DFT results

Compound & Space group & System & Theory & Result \\
\hline
HgPbO3 & R32 & -1% biaxial strain in the (0001) plane & DFT (r2SCAN) & volume 15 Å³/atom \\
Nb2Ta3C5 & #12 & - & DFT (r2SCAN) & mean distance from the Nb site to its 6 nearest neighbours 2.245 Å \\